Simulation summary

SCAN predicts that cubic BiRb3 [Fm-3m] (+1.5% uniaxial deformation along [111]) has a strain energy E_s of 0.771 meV/atom and a σ_uniaxial (tensile > 0) of 0.370 GPa.
PW91 gives GeO8Si3 [P-4] ((001) in-plane biaxial strain of +0.5%) a strain energy E_s of 0.088 meV/atom and an average of the two in-plane principal stresses (tension taken as positive) of 0.188 GPa.
MACE-MPA-0+D3(BJ) (machine-learned potential) predicts that AsGaIn5P2Sb3 [Pm] (shear strain of +5.4% between the [010] and [001] directions) has a strain energy E_s of 4.842 meV/atom and a σ_shear of 0.971 GPa.
GGA-PBE predicts that O3-NaO2Sc [R-3m] ((0001) in-plane biaxial strain of +1.5%) has a strain energy E_s of 4.813 meV/atom and an average of the two in-plane principal stresses (tension taken as positive) of 4.413 GPa.
SevenNet-l3i5 (machine-learned potential) predicts that Cd5S4Se [R3m] (+0.8% biaxial strain in the (10-10) plane) has a strain energy E_s of 0.761 meV/atom and an average of the two in-plane principal stresses (tension taken as positive) of 0.565 GPa.
CHGNet 0.3.0+D3(BJ) (machine-learned potential) gives I4Zr [P-43m] (+2% biaxial strain in (001), no Poisson relaxation) a strain energy E_s of 2.416 meV/atom and an average of the two in-plane principal stresses (tension taken as positive) of 0.407 GPa.
MACE-MPA-0 (machine-learned potential) gives Ni2PdPtSi4 [Pm] (+2% biaxial strain in (001), no Poisson relaxation) a strain energy E_s of 11.40 meV/atom and an average of the two in-plane principal stresses (tension taken as positive) of 6.295 GPa.
PET-OMat-S (machine-learned potential) gives infinite-layer CaCoO2 [P4/mmm] (+2% uniaxial deformation along [100]) a strain energy E_s of 1.551 meV/atom and a σ_uniaxial (tensile > 0) of 2.062 GPa.
PET-OMat-S+D3(BJ) (machine-learned potential) gives BaSrTi2O6 [R3m] (-2% biaxial strain in the (0001) plane) a strain energy E_s of 10.86 meV/atom and an average of the two in-plane principal stresses (tension taken as positive) of -7.224 GPa.
SevenNet-l3i5 (machine-learned potential) predicts that Bi2Sr2Zn [Ibam] (+2.4% uniaxial deformation along [001]) has a strain energy E_s of 1.743 meV/atom and a σ_uniaxial (tensile > 0) of 0.645 GPa.
GGA-PBE gives Cu15Al4 [P4/mmm] (-2% biaxial strain in the (001) plane) (remark: doubtful) a strain energy E_s of 4.982 meV/atom.
r²SCAN gives Sn4Se5S3 [Cm] (+2% biaxial strain in the (010) plane, other dimensions held) a strain energy E_s of 5.578 meV/atom and an average of the two in-plane principal stresses (tension taken as positive) of 1.753 GPa.